First-principles data

HSE06+D3(BJ) run on α-SnO, -1% uniaxial strain along [110] finished: calculated Eg = 0.0 eV; vs experiment: unstrained SnO (P4/nmm): band gap 0.7 eV
PBEsol run on Ba2ReH7 (space group Cm), -0.8% biaxial strain in the (001) plane finished: static dielectric constant = 12
vdW-DF3-opt1 run on MgLaNO (space group P4/mmm) (remark: doubtful: the gap is so narrow that the bands may be crossed or inverted) finished: calculated direct gap Eg,dir = 0.577 eV
PET-OMAD-S (machine-learned potential) run on Al6As5N (space group P31m) finished: formation enthalpy = -0.5 eV per atom
mBEEF run on InGaAlSb3 (space group Cm) finished: formation enthalpy = -0.2 eV per atom
HSE06 run on In4NSbPAs (space group Cm), +0.75% uniaxial strain along [010] finished: E_strain = 0.397 meV per atom, uniaxial stress σ (positive in tension) = 0.716 GPa
LDA run on Na2LaBiTeS3 (space group Pm), +1% uniaxial strain along [001] finished: E_strain = 0.506 meV per atom, uniaxial stress σ (positive in tension) = 0.561 GPa
r²SCAN+rVV10 run on V4Ru6ZnIn (space group I4/mmm) finished: average volume per atom = 14 Å^3/atom
SCAN run on Hf2NbAl (space group P4/mmm) finished: formation enthalpy = -0.2 eV per atom
MACE-MPA-0 (machine-learned potential) run on PbGe4Si (space group P3m1) finished: bulk modulus K = 58 GPa
OFR2 run on SrCd3O4 (space group Pm-3m) finished: formation enthalpy = -1.5 eV per atom
LDA run on CdMgSSe (space group R3m), +1.5% biaxial strain in the (0001) plane, other dimensions held finished: E_strain = 4.488 meV per atom, average in-plane normal stress (+ tensile, − compressive) = 1.919 GPa